Q: What does ωB97X-D3(BJ) give for the reactant-side complex (gas-phase protolysis, AlH(CH₃)(OH) + H₂O → AlH(OH)₂ + CH₄) (singlet spin state)?
A: The d(H–C) for the bond formed by the reaction is 3.68 angstrom and the Mayer bond order of the H–C bond formed in the reaction is 0.00.

Task: estimate the optB86b-vdW on r²SCAN geometries result for scandium diffusion by exchange with a vacancy in rhodium silicide (space group Pnma) (substitutional on the Rh site, paired with a Rh vacancy, b < a < c setting) (remark: not checked against measurements).
Answer: impurity–vacancy binding energy (positive if attractive) 0.44 eV

Task: estimate the rev-vdW-DF2 result for atomic Cl coadsorbed with a pre-existing C adlayer (8.6 atoms nm⁻²) on Al-terminated Al₃Ta(110) (in-plane cell area 1.4 nm²) (remark: the surface itself rearranges; the layer rearranges into a lower form than its reference; the layer has a lower arrangement that the search missed; may include a further rebuilding of the surface).
Answer: change in surface work function after adsorption -0.08 eV and top harmonic vibrational frequency of the adsorbed species 260 cm⁻¹

Task: estimate the r²SCAN ΔSCF on r²SCAN+rVV10 geometries result for a C atom (in a molecule with no bond to the surface; bonded to H, O and C) of intact adsorbed benzaldehyde on (OH + H)/Si(100)-(2×1) (one pair per dimer, all OH on one side of the row) (adsorbed at an areal density of 0.85/nm²) (remark: its lab check passed, but had no case like this; the surface is metastable, as it has a lower form; at best metastable, as a reacted form is lower; less sure, as electrons probably drifted into a level that the hole pulls down; a charge-transfer final state, so the main line may lie higher).
Answer: binding energy E_b of the carbon 1s level with respect to the vacuum level of the surface without adsorbates (calibrated to one measured line) 291.21 eV

Q: What does ωB97M-V/SMD//B3LYP-D4 give for HF-induced Si–H bond breaking in the silicon model cluster Si(SiH₃)₃–H in water (6 additional explicit H₂O, etchant at 1 mol L⁻¹, associative reaction path) (remark: this method missed its lab check)?
A: The ΔG‡(25 °C, largest rise from reactants or any earlier minimum) is 94.9 kJ/mol, the log10(k_Eyring/s⁻¹) per bond at 25 °C with 1 mol/L etchant is -3.8 and the log_10 of the second-order transition-state theory rate constant per bond in M⁻¹ s⁻¹ (25 °C, dilute limit) is -3.8.

Task: estimate the HSE06 result for O_i defect in amorphous Ga-Zn oxide, cation ratio Ga:Zn = 5:1 (mean value over the sites) (remark: a learned potential made the glass; not checked against measurements; it may sooner change its charge at most sites; a lower hop is often missed).
Answer: lowest single-hop barrier (charge 0, the O-O bond passes to another pair of O) 1.40 eV

Task: estimate the ωB97X-D3(BJ) result for the TS of the protolysis Sn(CH₃)₄(g) + CH₃OH(g) → Sn(CH₃O)(CH₃)₃(g) + CH₄(g) (reaction path with spin multiplicity 1).
Answer: d(Sn–C) of the breaking bond 2.52 angstrom, breaking-bond Sn-C MBO 0.53, d(H–O) of the breaking bond 1.17 angstrom, breaking-bond H-O MBO 0.48, length of the forming Sn–O bond 2.23 angstrom and Mayer bond order of the forming Sn-O bond 0.41

Task: estimate the rev-vdW-DF2 result for N₂H₄/Rh(211) with 1.7 EtCp nm⁻² preadsorbed (in-plane cell area 1.78 nm²) (remark: this method missed its lab check on clean surfaces).
Answer: surface binding energy of the adsorbate, E_b (negative if bound) -1.46 eV

Q: What does PBEsol give for Co migration by the interstitial mechanism in θ-Al2O3 (space group C2/m) (path: the lowest for long-range travel along one line, charge 0) (remark: a rival form or path lies close; the supercell may bias an open shell's anisotropy; not checked against measurements)?
A: The lowest eigenvalue of the saddle-point elastic dipole tensor relative to the orientation-averaged ground state (positive for lattice expansion) is -2.6 eV, the middle eigenvalue of ΔP = P_saddle − ⟨P_ground state⟩, with ⟨ ⟩ the average over orientations (positive for lattice expansion) is -2.0 eV and the ΔP_max, largest principal elastic dipole of the transition state after subtracting the orientation-averaged ground-state dipole (positive for dilatation of the crystal) is 6.3 eV.

Task: estimate the PBEsol ΔSCF on r²SCAN+rVV10 geometries result for an O atom (in C7H9O2Si; bonded to C and Si; accepting an H bond from O) of the adsorbed product of the step O-SiPh(OMe)2* + H2O → O-SiPh(OH)(OMe)* + MeOH (earlier: SiPh(OMe)3 binds at O-H and loses OMe as MeOH) on α-cristobalite SiO₂ (101) with silanol number α_OH = 4.9 nm⁻² (single silanols) (adsorbed at an areal density of 0.61/nm²) (remark: not checked against measurements; the product may have lower forms).
Answer: core-level O 1s binding-energy shift (relative to O bonded to C and Si in gaseous SiPh(OMe)3) 0.17 eV

Task: estimate the r²SCAN molecular dynamics result for the recoil ejection of HfF from the surface of reconstructed m-HfO₂(001) (initially bare) with 8.5 per nm² of O→2 F substitutions (E_recoil = 6.349 eV applied to HfF as a whole, directed along the outward surface normal, 1 Hf-O and 5 Hf-F surface bonds, Hf 1.57 Å below the topmost atom, 1.06 nm² cell, 0 K, single trajectory) (remark: may be off, as the trajectory didn't conserve energy well).
Answer: PE gain (t = 310.56 fs) 4.52 eV and PE gain (t = 391.56 fs) 4.42 eV

Q: What does r²SCAN+rVV10 give for one Kr atom in amorphous Zr₂Al₂O₇ network (at the transition state in the bottleneck of one simulation cell, centered 1.01 Å from the nearest atom of the unperturbed glass, shortest contact Kr···O 2.64 Å) (remark: a learned potential made the glass; bonds of the glass change; the gas only turns or shifts at the saddle; the barrier is only a lower bound for its path; a lower path may be missing)?
A: The atoms-in-molecules (AIM) charge on krypton is -0.03 e, the maximum host-atom displacement is 1.97 angstrom and the strain energy E_strain of the host glass is 4.45 eV.

Q: What does r2SCAN give for an O atom (bonded to 3 In and 1 Zn; 2.73 Å from the defect) at an O vacancy holding two H (charge +2; as one H on metal and a hydroxyl; the missing O was bonded to 2 In and 2 Zn; nearest metals Zn at 2.2 Å, In at 2.2 Å, Zn at 2.3 Å, In at 2.6 Å and In at 2.9 Å) in amorphous In-Zn oxide (In:Zn = 2:1) (remark: such values missed their lab check; a learned potential made the glass; includes a lasting rearrangement of the glass)?
A: The oxygen-17 quadrupolar coupling C_Q is 1.59 MHz and the quadrupole asymmetry parameter η is 0.72.

Task: estimate the LAK on r²SCAN geometries result for interstitial H (charge 0; as a hydroxyl; nearest metals Ga at 2.4 Å, Zn at 2.6 Å, In at 2.7 Å, Ga at 3.2 Å and Zn at 3.2 Å) in low-density amorphous InGaZnO₄ (4.75 g/cm³) (remark: not checked against measurements; a learned potential made the glass; it may ionize in a larger cell).
Answer: In, Ga and H hyperfine-induced ESR width (SD of the full spectrum about its centre) 604.3 mT, RMS field spread σ_B of the whole In, Ga and H EPR hyperfine pattern about its center of gravity (largest single-nucleus contribution excluded) 29.0 mT and effective fraction of the ~170-atom cell over which the spin is delocalised (participation ratio) 0.026

Task: estimate the LDA result for sliding parallel WSi₂N₄ bilayer, from AbBcBbA BcCaCcB to AbBcBbA CaAbAaC stacking (at 1 GPa vertical pressure, sites listed from the bottom up, capitals for anions) (remark: not checked against measurements).
Answer: cell parameter a (kept at the isolated-layer value) 2.885 angstrom, change in the electrostatic potential step (top vacuum minus bottom vacuum) -369.1 mV, 2D ferroelectric polarization (half the magnitude of the out-of-plane dipole change per area on switching) 1.634 pC/m, interlayer slip barrier 14.39 meV per unit cell, interlayer sliding barrier per unit area 1.996 meV/Å^2 and max. interlayer shear stress 601 MPa

Q: What does HSE06 on r²SCAN geometries give for MgZnO2 (Pmc21) with Nb on 12.5% of the Mg sites (2.6×10²¹ cm⁻³) (ordered alloy, periodic array of neutral dopants, at the undoped r2SCAN lattice, no spin-orbit coupling) (remark: not checked against measurements)?
A: The E_F − E_C (rigid-band approximation, undoped host at the same electron concentration) is 1.589 eV and the Fermi-level density of states N(E_F) for the same number of electrons in rigid host bands is 3.3e+21 per eV per cm³.

Task: estimate the r2SCAN result for an O atom (bonded to 4 In at 2.12 to 2.23 Å) in amorphous ternary oxide containing indium and gallium in a mole ratio of 2 to 1 (pristine structure from quench run 5) (remark: such values missed their lab check; a learned potential made the glass; the sign means little, as η is near 1).
Answer: oxygen-17 quadrupolar coupling C_Q -1.55 MHz and quadrupole asymmetry parameter η 0.99

Task: estimate the HSE06 result for Ge on Si's site near the interface of pseudomorphic Si0.5Ge0.5 on Si(001) (2.0 Å into Si from interface 1, 4-fold Si-coordinated site) (remark: one site in one model; shallow levels aren't counted).
Answer: q (E_VBM ≤ E_F ≤ E_CBM, Si₀.₅Ge₀.₅) 0.00 e

Q: What does harmonic transition-state theory on r²SCAN+rVV10//rev-vdW-DF2 give for the surface reaction of adsorbed ZrI₄ with adsorbed H, giving adsorbed ZrI₃ and HI, on the Al-terminated (110) face of D0₂₃-type ZrAl₃ (remark: the same calculation in rev-vdW-DF2 missed its lab check on barriers; the saddle is only one stage's, and another may be higher; DFT didn't follow the whole path)?
A: The log10 of the forward reaction rate per site in s⁻¹ at unit coverages and 200 °C is -11.3, the log10 of the forward reaction rate per site in s⁻¹ at unit coverages and 300 °C is -7.0, the log10 of the forward reaction rate per site in s⁻¹ at unit coverages and 400 °C is -3.9 and the log₁₀(k_−1/s⁻¹), reverse step, per site with θ = 1 for each reacting adsorbate, T = 300 °C is 10.1.

Q: What does r2SCAN give for the 9 O atoms (those within 4 Å of the defect) at an O vacancy (charge 0; the missing O was bonded to 3 In; nearest metals In at 2.3 Å, In at 2.3 Å, In at 2.4 Å, In at 2.8 Å and In at 3.2 Å) in amorphous ternary oxide containing indium and zinc in a mole ratio of 5 to 1 (remark: not checked against measurements; a learned potential made the glass)?
A: The average O 1s XPS binding-energy shift (initial-state approximation, referenced to the same atoms without the defect) is 0.08 eV.

Q: What does r²SCAN on HSE06 geometries give for a complex of substitutional fluorine on the oxygen site and substitutional gallium on the hafnium site (F_{O}–Ga_{Hf}) in HZO (space group Pc) (polar orthorhombic phase, Hf and Zr in alternate (001) planes, charge -1, spin 1/2, on the O site with 2 Hf and 1 Zr at a mean 2.11 Å, about C1 symmetry, nucleus: Zr with 7 O at 2.01 to 2.30 Å, 3.45 Å from the atom with the most spin) (remark: this charge is never the stable one; the isotropic part lacks core polarization; in a test radical the isotropic part was over 25% off the all-electron value)?
A: The ⁹¹Zr anisotropic hyperfine coupling constant b (A∥ = a + 2b) is -0.80 MHz.

Task: estimate the RPBE on r²SCAN geometries result for an Bi atom occupying an Ta site in amorphous Cu₅₀Ta₅₀ (averaged over the different sites) (remark: not checked against measurements; a learned potential made the glass; only 2 sites gave a value).
Answer: substitutional energy with respect to bulk bismuth and bulk tantalum 1.28 eV

Task: estimate the r²SCAN+rVV10 result for 1T-HfSe₂ (monolayer, free-standing), defect: Pd adatom.
Answer: most stable charge state for E_F at midgap 0.00 e

Q: What does TASK on r²SCAN geometries give for heavily Sb-doped GaN (P6₃mc) at a doping level of 6.1×10²⁰ cm⁻³ (1.39% of N replaced) (neutral dopants on a regular lattice, r2SCAN cell of the dopant-free crystal, SOC off) (remark: not checked against measurements)?
A: The computed mean energy of the in-gap dopant band (VBM = 0) is 0.77 eV, the computed low-energy edge of the impurity band in the forbidden gap, measured from the VB top is 0.66 eV, the computed maximum energy of the in-gap impurity band (IB), referenced to E_v is 0.88 eV, the filling fraction of the dopant-induced band in the gap is 100 %, the Sb character of the in-gap impurity band is 36 % and the combined contribution of the sites adjacent to the Sb dopant to the in-gap defect band is 16 %.

Q: What does LDA give for P21/c-phase HfO₂ doped with calcium (3.12% of cations), with oxygen vacancies on 1.56% of oxygen sites for charge compensation and on another 3.12% without compensation (no applied stress, one SQS realization with cell contents Hf₃₁CaO₆₁) (remark: not checked against measurements; a structure wasn't relaxed in its final electronic state; sensitive to the k-mesh or electronic state)?
A: The total energy difference with respect to the polar Pca2_1 polymorph is -35.8 meV per formula unit.

Q: What does r2SCAN give for an Pd atom occupying an Ta site in amorphous Cu₅₀Ta₅₀ (averaged over the different sites) (remark: not checked against measurements; a learned potential made the glass; only 2 sites gave a value; sites were chosen for an easy hop of the host's atom)?
A: The E_bind to an adjacent Ta vacancy (> 0 for attraction) is -0.12 eV and the vacancy exchange barrier with a neighboring Ta vacancy is 0.66 eV.

Task: estimate the r2SCAN result for an O vacancy holding one H (charge 0; as H on metal; the missing O was bonded to 2 In and 1 Ga; nearest metals In at 2.0 Å, Ga at 2.2 Å, Ga at 2.9 Å, In at 3.3 Å and In at 3.6 Å) in amorphous ternary oxide containing indium and gallium in a mole ratio of 3 to 1 (remark: not checked against measurements; a learned potential made the glass; it may ionize in a larger cell; this form is never the stable one in HSE06).
Answer: In, Ga and H hyperfine-induced ESR width (SD of the full spectrum about its centre) 654.9 mT, RMS field spread σ_B of the whole In, Ga and H EPR hyperfine pattern about its center of gravity (largest single-nucleus contribution excluded) 45.7 mT and effective fraction of the ~180-atom cell over which the spin is delocalised (participation ratio) 0.033

Q: What does PBEsol on HSE06 geometries give for Ga on Si's site next to a vacancy of C in 4H-SiC (space group P63mc) (4H polytype, charge 0, spin 1/2, on the hexagonal site of Si and the quasi-cubic site of C, about Cs symmetry, nucleus: Si with 4 C at 1.88 to 1.91 Å, 3.05 Å from the atom with the most spin) (remark: the isotropic part lacks core polarization)?
A: The isotropic part of the ²⁹Si hyperfine tensor is -19.1 MHz and the ²⁹Si anisotropic hyperfine parameter b (with A∥ = a + 2b) is -2.61 MHz.

Task: estimate the r²SCAN+rVV10 result for the reaction P-O + CH3OH → P-OCH3 + H-O of one molecule with one P-O bond in phosphosilicate glass with one P to eight Si (modelled as Si32P4O74) (at one 1.59 Å bond picked for a low product, with the attacked P bonded to 4 O, and the leaving O to 2 P at an angle of 132° to the bond, in the product) (remark: the glass is a bond-switching model).
Answer: attacked-P Bader charge 3.79 e, net atomic charge of the leaving O from Bader analysis -1.46 e, Bader charge of the oxygen from the molecule -1.36 e and q_Bader(transferred H) 0.71 e

Task: estimate the PBEsol on HSE06 geometries result for a Ga vacancy with added 2 H (charge -1; 2.3 Å into the amorphous InGaZnO4 from the interface; nearest its centre are Zn at 1.1 Å, O at 2.0 Å and O at 2.0 Å) in a stack of amorphous Al2O3 on amorphous InGaZnO4 (remark: atoms' shifts narrowly missed their lab check; one small model of the interface; includes a wider rearrangement of the stack; an unsure alignment; the passivant doesn't stay bonded at the defect).
Answer: defect-induced O 1s core-level binding-energy shift without final-state effects, for an individual atom 2.7 Å from the defect centre 0.11 eV, defect-induced O 1s core-level binding-energy shift without final-state effects, for an individual atom 3.0 Å from the defect centre 0.20 eV, defect-induced Ga 2p core-level binding-energy shift without final-state effects, for an individual atom 3.1 Å from the defect centre 0.69 eV, defect-induced O 1s core-level binding-energy shift without final-state effects, for an individual atom 3.2 Å from the defect centre -0.76 eV, defect-induced O 1s core-level binding-energy shift without final-state effects, for an individual atom 3.5 Å from the defect centre -1.18 eV and defect-induced In 3d core-level binding-energy shift without final-state effects, for an individual atom 3.6 Å from the defect centre -0.22 eV

Task: estimate the HSE06 result for interstitial O near the interface of SiO2 on 4H-SiC(11-20) (1.7 Å into the 4H-SiC from interface 2, bonded to 3 Si at charge +2, bonded to 1 C + 1 Si at charge -2, Fermi level at the VBM of 4H-SiC, against O2 molecules) (remark: one site in one model; includes a wider rearrangement of the stack; the defect moves or rebonds away from this site; not converged with the cell's size; not checked against measurements).
Answer: E_f (q = +2) -3.11 eV

Task: estimate the HSE06 result for Zn on In's site next to Zn on In's site in bixbyite In2O3 (space group Ia-3) (in its lowest form at each charge) (remark: the pair may not be bound; not checked against measurements).
Answer: hydrostatic strain-induced shift in formation energy for charge state q = -2 at ΔV/V = -1.5%, with E_F at the valence band maximum -87 meV, hydrostatic strain-induced shift in formation energy for charge state q = -2 at ΔV/V = +1.5%, with E_F at the valence band maximum 72 meV, change in defect formation energy at -2% biaxial strain in the (001) plane, most favorable orientation, charge state -2, Fermi level at the VBM -211 meV, change in defect formation energy at +2% biaxial strain in the (001) plane, most favorable orientation, charge state -2, Fermi level at the VBM 15 meV, change in defect formation energy at -1% strain under uniaxial stress along [110] for charge state -2, most favorable orientation, Fermi level at the VBM -41 meV and change in defect formation energy at +1% strain under uniaxial stress along [110] for charge state -2, most favorable orientation, Fermi level at the VBM -1 meV